We ran r2SCAN+rVV10 on a free-standing (101) film of 6 cation layers cut from tetragonal (P42/nmc) ZrO2 (indexed on a 3.6 × 3.6 × 5.2 Å cell, with 2 H2O taken up on each face, doped with 2 N for O and 1 O vacancy per 45 Å² cell, dopants in the middle layers) (remark: not checked against measurements; sensitive to the arrangement of H) and found that its absolute change on doping in the vacuum-level difference between the two faces is 0.17 eV.